Calculated properties

A thin film exposing the (101) face of dicobalt boride (approx. thickness 8 Å, P instead of the outermost B) was studied in PBEsol, where its work function equals 4.89 eV.
The (010) surface of ZrTi7N4 (Amm2) (10.5 Å film) was studied in revPBE, where its work function equals 2.79 eV.